Calculated properties

- Rh4Al in I4/m, tetragonal, (110) face, 8.4 Å slab: HSE06 electron work function 4.70 eV
- InAuCuBi in P3m1, (11-20) surface, 8.7 Å film: LDA calculated E_gap 0.00 eV
- Ga4Al2N3P3 in P2, monoclinic, P-site Si (Si_P) (next to 4 Ga), 1/6 substitution: LDA (remark: doubtful: it includes the strain energy of another functional's geometry) ΔE_sub 1.97 eV
- Y5NiSe4 in I4/m, Br substituting for Se, 1 in 12: rVV10 density of states within about 0.4 eV of the Fermi energy 0.606 states/eV per atom
- LaMn7O12 in Im-3, Ge substituting for Mn (4-fold site), 1 in 14: HSE06 (remark: doubtful: it includes the strain energy of another functional's geometry) ΔE_sub 1.62 eV
- BaPtSn3 in I4mm: r2SCAN density of states within about 0.4 eV of the Fermi energy 0.325 states/eV per atom
- AgBi2Se3Cl in P21/m, monoclinic, Cl-site S (S_Cl), 1/4 substitution: MACE-MPA-0 (machine-learned potential) ΔE_sub 1.63 eV
- Nb2CuC in P63/mmc, hexagonal, (11-20) face, 7.8 Å slab: r2SCAN ⟨d_NN⟩ 2.175 Å, slab thickness between the outermost nuclei 6.237 Å, minimum nearest-neighbour distance 2.067 Å
- Ca6AgGa5 in Cmmm, orthorhombic, (010) face, 15.3 Å slab: LDA (remark: doubtful: it includes the strain energy of another functional's geometry) surface energy γ 0.86 J m-2
- Cd2MgZnO4 in P1, triclinic: LDA m_e* 0.13 m_e
- Mg8In in I4/mmm, tetragonal, neutral B in an interstitial position (B_i), supercell size: 27 atoms: r2SCAN largest host-atom relaxation distance 0.081 Å
- MgY3N in Pm-3m, cubic, neutral N-site vacancy (V_N), supercell size: 40 atoms: vdW-DF3-opt2 density of states within about 0.4 eV of the Fermi energy 0.930 states/eV per atom
- SrCuCo2F8 in Cmmm, orthorhombic: r2SCAN magnetic moment per atom 0.58 μB per atom
- V2O5 in C2/m, N substituting for O (3-fold site), 1 in 20: PBEsol ΔE_sub 4.65 eV
- MnSn4Te5 in I4, tetragonal: PBEsol (remark: not the ground state) modulus of rigidity (Hill average) 25.27 GPa, aggregate Young's modulus Y (VRH) 63.75 GPa, single-crystal elastic constant C11 110.2 GPa, single-crystal elastic constant C12 25.59 GPa, single-crystal elastic constant C13 6.72 GPa, single-crystal elastic constant C33 104.4 GPa
- PbCd2HgSe4 in I-42m, tetragonal: PBEsol ρ 6.377 g cm⁻³, ⟨d_NN⟩ 2.688 Å, a 6.273 Å, c-axis lattice parameter 12.55 Å, mean bond length at the Cd site for 4-fold coordination 2.654 Å, mean bond length at the Hg site for 4-fold coordination 2.665 Å